DFT results

crystal, system, theory, remark, apparent activation energy relative to the gas-phase reactant [eV]
surface reaction NH3_ads → NH2_ads + H_ads on Mo(110) with 3.6 × 10¹⁴ cm⁻² of preadsorbed Br, 1.12 nm² of surface per periodic cell, RPBE//rev-vdW-DF2, any barrier to entering the layer is left out, 0.32
surface decomposition of SiCl3N(CH3)2* to SiCl2N(CH3)2* + Cl* on the Si termination of tetragonal-phase MoSi2(112), -, RPBE//rev-vdW-DF2, the saddle is mainly another motion than the bond's breaking, 1.34
reaction N2H4* → 2 NH2* on Ru(0001) precovered with 1.9 (EtCp) per nm², 1.59 nm² of surface per periodic cell, RPBE//rev-vdW-DF2, any barrier to entering the layer is left out, 0.44
elementary step CH3CH2OH* → CH3CHOH* + H* on CO-covered Rh(111) with 9.9 preadsorbed CO per nm², 1.01 nm² of surface per periodic cell, rev-vdW-DF2, "this method missed its lab check on clean surfaces' barriers; the barrier may be too high, as the path starts above the reactants' lowest state; the barrier may be too low, as DFT didn't follow the whole path; any barrier to entering the layer is left out", -0.14